Calculated properties

Q: What does hybrid DFT (HSE06) give for a Cl atom occupying a Se lattice site (Cl_Se) (site 3 of 4) in TiSnSe4 (space group P3m1) (site fraction 1/16) (remark: doubtful)?
A: The net spin moment of the cell is 0.499 μB and the largest spin moment on one atom is 0.176 μB.

Task: estimate the DFT-PBEsol result for a N atom occupying an O lattice site (N_O) (site 5 of 5) in matteuccite (NaH3SO5) (dopant: N, 10%).
Answer: net spin moment of the cell 1 μB

Q: What does DFT-PBE give for a neutral vacant Mg site (Va_Mg) in inverse spinel MgGa2O4 (space group Imma) (simulation box of 28 atoms)?
A: The net spin moment of the cell is 2 μB and the largest spin moment on one atom is 0.405 μB.

Q: What does DFT (r2SCAN) give for I substituting for S in HfSSe (space group P-3m1) (1 in 8) (remark: doubtful: the moment doesn't fit the electron count, so bands are partly filled on this k-mesh)?
A: The net spin moment of the cell is 0.555 μB and the largest spin moment on one atom is 0.103 μB.

Q: What does MS2 give for an Al atom occupying a Sn lattice site (Al_Sn) in cotunnite-type SnCl2 (space group Pnma) (dopant: Al, 25%)?
A: The net spin moment of the cell is 1 μB and the largest spin moment on one atom is 0.282 μB.

Q: What does DFT-PBE give for the neutral C interstitial (C_i) in rocksalt ScN (space group Fm-3m) (simulation box of 54 atoms) (remark: doubtful: the moment doesn't fit the electron count, so bands are partly filled on this k-mesh)?
A: The net spin moment of the cell is 0.547 μB and the largest spin moment on one atom is 0.024 μB.

Task: estimate the DFT-PBE result for Na substituting for Zn in smithsonite (ZnCO3) (space group R-3c) (1 in 8) (remark: doubtful).
Answer: net spin moment of the cell 0.457 μB and largest spin moment on one atom 0.015 μB

Task: estimate the DFT (LDA) result for neutral interstitial N (N_i) in willemite-II Si3N4 (space group I-43d) (simulation box of 28 atoms).
Answer: net spin moment of the cell 1 μB and largest spin moment on one atom 0.413 μB

Task: estimate the DFT-PBEsol result for a neutral Mg vacancy (site 2 of 2) in Mg2CdZnS4 (space group R3m) (32-atom cell) (remark: doubtful: the moment doesn't fit the electron count, so bands are partly filled on this k-mesh).
Answer: net spin moment of the cell 1.579 μB and largest spin moment on one atom 0.248 μB

Task: estimate the PBE+D3(BJ) result for a neutral vacant Bi site (Va_Bi) in NaBiAsBr (space group R3m) (simulation box of 28 atoms) (remark: doubtful: the moment doesn't fit the electron count, so bands are partly filled on this k-mesh).
Answer: net spin moment of the cell 1.851 μB and largest spin moment on one atom 0.213 μB

Task: estimate the PBE+D3(BJ) result for a Se atom occupying an I lattice site (Se_I) (site 3 of 6) in 6H-CdI2 (space group P3m1) (dopant: Se, 4.17%).
Answer: net spin moment of the cell 1 μB and largest spin moment on one atom 0.280 μB

Q: What does DFT-PBEsol give for a Mn atom occupying a Sc lattice site (Mn_Sc) in MgScSe2I (space group I-4m2) (site fraction 1/5)?
A: The net spin moment of the cell is 4 μB and the largest spin moment on one atom is 3.645 μB.